Calculations on HfTiCSi (Pmn21) with DFT-HSE06 yield a computed energy gap of 0.00 eV. With PBEsol+DMFT, we obtain for Cu3Au-type InNi3 (+2.4% uniaxial strain along [001], other dimensions held) a largest persistent d-electron local moment in the paramagnet of 0.226 Bohr magnetons, a largest instantaneous d-shell moment m_inst of 1.006 Bohr magnetons and a m*/m_band of 1.960. Calculations on AlInCu2Se4 (I-4) (-0.75% biaxial strain in the (001) plane) with DFT-r2SCAN yield a strain energy of 0.584 meV atom⁻¹ and a mean biaxial stress (tension positive) of -0.550 GPa. With DFT-r2SCAN, we obtain for ZnMg3N (Pm-3m) an a of 4.250 angstrom, a crystal density of 3.294 g cm⁻³ and an average nearest-neighbor distance of 2.301 angstrom.